Simulation summary

a-Al2O3 slab with 7.2 surface OH per nm², reaction O-H* + AlMe2(OiPr) → O-AlMe2* + iPrOH (AlMe2(OiPr) = isopropoxodimethylaluminium) at a full inhibitor layer of bis(dimethylamino)dimethylsilane (bound by SiMe2(NMe2)2 + H* → SiC4H12N* + C2H7N; 1.8 per nm²), 1.11 nm² supercell / r2SCAN+rVV10 (remark: not checked against measurements; one patch of a glass that a learned potential made; the slab has a lower form) / transition-state energy (relative to the separated reactants) -0.54 eV / activation barrier (from the adsorbed state) 1.42 eV / shift of the transition-state energy by the inhibitor (inhibited less uninhibited surface, each at its best site) 1.88 eV / reaction energy (from the separated reactants to the adsorbed products) -1.06 eV / reaction energy (from the separated reactants to the separated products) -0.63 eV
anatase TiO2 co-doped with 1 Bi on Ti and 1 F on O sites per 8 formula units, lowest-energy configuration found, zero stress, space group Cm, ideal anatase axes with a ≤ b / LDA (remark: the same calculation in PBEsol on the r2SCAN+rVV10 structure missed its lab check; functionals give different space groups) / optical permittivity along a 6.08 / optical permittivity along b 6.73 / optical permittivity along c 6.30
AlCl2(NSi2H6) → AlCl2 + NSi2H6 (gas phase) / PBE0-D3(BJ)//ωB97X-D3(BJ) (remark: not checked against measurements) / bond dissociation energy at 0 K 4.58 eV
In-Ga-Zn oxide (amorphous, 2:1:3 metal atomic ratio), O atom (bonded to 1 In and 3 Zn; 3.28 Å from the defect) at interstitial H (charge +1; as a hydroxyl; nearest metals Zn at 2.3 Å, In at 2.3 Å, Zn at 2.4 Å, Ga at 2.7 Å and Zn at 3.0 Å) / r²SCAN (remark: not checked against measurements; a learned potential made the glass; without the cell's charged background, about 0.2 eV higher per unit of positive charge; with the core hole its sign may differ) / initial-state O 1s binding-energy shift (relative to its element's mean in the defect-free film) -0.02 eV / initial-state O 1s binding-energy shift (relative to the same atom without the defect) 0.26 eV